{"formula": "RuNiSi₂", "sg": "P4/mmm", "case": "at 3 GPa", "xc": "DFT (r2SCAN)", "electronic DOS in a window of about ±0.2 eV centered on the Fermi energy [states/eV per atom]": 0.283, "average Fermi velocity [10⁵ m/s]": 5.260}